When As on O's site in alpha-NbO2 (I41/a) (on the 16f site with 3 Nb neighbours at a mean 2.08 Å) is calculated with DD-RSH-CAM (remark: this charge state isn't settled), the nearest-neighbour As–Nb distance, charge state +1 is 2.44 angstrom, the displacement of As from the lattice site in charge state +1 is 0.61 angstrom, the nearest-neighbour As–Nb distance, charge state -1 is 2.49 angstrom and the displacement of As from the lattice site in charge state -1 is 0.64 angstrom.